First-principles data

[r2SCAN+rVV10 with HSE06 band edges] 2H-WSe2 (P63/mmc), Bi on W's site (remark: spin-orbit coupling matters here, and is left out; a charge may not be stable; a lower state may be missing; this method missed its lab check): (1-/2-) thermodynamic transition level above the valence band edge = 1.22 eV, (1-/2-) thermodynamic transition level below the conduction band edge = 0.28 eV
[r2SCAN+rVV10] O3/Ti(0001), clean surface, coverage 0.84 per nm², reacted: split into 3 × O (on Ti), 2 O-O bonds opened (remark: the slab's magnetism is unchecked; the slab's magnetism is probably much exaggerated): change in work function on adsorption (ΔΦ) = 0.13 eV, adsorbate spin magnetic moment from Hirshfeld partitioning (absolute value) = 0.03 Bohr magnetons
[optB88-vdW//rev-vdW-DF2] the reaction CH2CHC* → CHCHC* + H* on Ni-terminated δ-Ni2Si(100) (axes b < a < c) (remark: not checked against measurements): reaction energy with each species adsorbed separately = 0.14 eV
[rev-vdW-DF2] splitting of surface-bound SiI3N(C(CH3)(NCH3))(CH3) into surface-bound SiI2N(C(CH3)(NCH3))(CH3) and one I adatom on the IrSi(011) slab terminated by silicon (bulk cell edges b < a < c) (remark: not checked against measurements; a lower, chelated state may have been missed): reaction energy with each species adsorbed separately = -2.36 eV